At the optB88-vdW//rev-vdW-DF2 level, I adatom on Ir(111) already carrying 2.9 PF₃ species/nm² (1.03 nm² cell) (remark: the same calculation in rev-vdW-DF2 missed its lab check on clean surfaces) shows an adsorption energy (negative values indicate binding) of -3.01 eV and a shift in adsorption energy vs. the clean surface (positive if weaker) of 0.01 eV.
According to rev-vdW-DF2, SiH3CH3 adsorbed on Si-terminated TaSi2(10-12) precovered with 7.9 Br per nm² (1.53 nm² cell) (remark: this method missed its lab check on clean surfaces; the surface itself rearranges; an adsorbed state may be short-lived; the layer has a lower arrangement that the search missed; may include a further rebuilding of the surface) has an adsorption energy (negative values indicate binding) of -0.27 eV.